Computed values

[SevenNet-l3i5+D3(BJ) (machine-learned potential)] Cd2HgTe3 in Cc, Al substituting for Hg, 1 in 6: substitution energy = -0.53 eV